{"compound": "monoclinic AuGeTe4", "space_group": "C2/m, No. 12", "system": "(010) in-plane biaxial strain of +2.4%", "method": "PBEsol", "computed band gap [eV]": 0.00}